SnGe2SiO8 in Pmmm / DFT (PBE) / direction-averaged hole mass mh (harmonic mean): 1.548 m0 / Hill shear modulus: 115.4 GPa / Hill-averaged Young's modulus: 291.6 GPa
γ-TaNO, ε_[100] = -1.6%, uniaxial / DFT (PBEsol) (remark: doubtful) / direction-averaged hole mass mh (harmonic mean): 1.066 m0
magnesium scandium selenide spinel / rVV10 / direction-averaged hole mass mh (harmonic mean): 0.405 m0
InB2N2Sb in Cm, #8 / DFT (PBEsol) (remark: doubtful: the gap is so narrow that the bands may be inverted) / direction-averaged hole mass mh (harmonic mean): 0.144 m0
Ca3BAsO3 in P63/mmc / DFT (PBE) / direction-averaged hole mass mh (harmonic mean): 0.728 m0 / Hill shear modulus: 42.51 GPa / Hill-averaged Young's modulus: 104.2 GPa / second-order elastic constant C11: 147.8 GPa / second-order elastic constant C12: 41.72 GPa
3R-MoSSe in R3m, #160, ε_[11-20] = +2%, uniaxial / GFN1-xTB (tight binding) / direction-averaged hole mass mh (harmonic mean): 1.120 m0 / strain energy Es: 2.884 meV atom⁻¹ / applied uniaxial stress (σ > 0 for tension): 2.421 GPa
Zr3GeO8 in Pmmm, #47 / DFT (LDA) (remark: doubtful) / direction-averaged hole mass mh (harmonic mean): 0.943 m0
NaCdHBr2 in Pmmm, #47 / r2SCAN+D3(BJ) / direction-averaged hole mass mh (harmonic mean): 0.830 m0
platinum dioxide (PtO2), nanosheet / DFT (PBEsol) / direction-averaged hole mass mh (harmonic mean): 2.451 m0
Ag5PS4Cl2 in Amm2, #38 / GLLB-SC / direction-averaged hole mass mh (harmonic mean): 1.335 m0
Pb2BiNbO6 in Pmm2, at 2 GPa / rev-vdW-DF2 (remark: doubtful) / direction-averaged hole mass mh (harmonic mean): 1.438 m0
BiSc2AlO6 in R3, #146 / DFT (r2SCAN) / direction-averaged hole mass mh (harmonic mean): 3.670 m0
Sc3InGa2N6 in Cm, #8, biaxially strained by +0.75% in the (001) plane / DFT (PBEsol) (remark: doubtful) / direction-averaged hole mass mh (harmonic mean): 0.685 m0
strontium hafnate (SrHfO3) in Amm2, #38 / DFT (PBE) (remark: doubtful) / direction-averaged hole mass mh (harmonic mean): 1.334 m0
Ba2HfZrN4 in P4mm / DFT (PBEsol) / direction-averaged hole mass mh (harmonic mean): 0.446 m0
CdHgZn2S4 in P3m1, +3% biaxial strain in the (0001) plane / DFT (PBEsol) / direction-averaged hole mass mh (harmonic mean): 0.344 m0 / strain energy Es: 12.44 meV atom⁻¹ / direction-averaged in-plane stress σip (positive for tension): 3.056 GPa